{"compound": "BaCr2O5", "space_group": "Pmmn", "system": "+3% uniaxial strain along [001]", "method": "PBEsol", "remark": "doubtful: the result may have an error that comes from the set-up or the analysis", "largest atomic spin magnetic moment [μ_B]": 1.475}